Ca2Zn2CuAl in Cmcm / r2SCAN (remark: doubtful) / ΔE_mix vs. P63/mmc Ca2Zn3Al and P63/mmc Ca2Cu3Al 1.751 meV atom⁻¹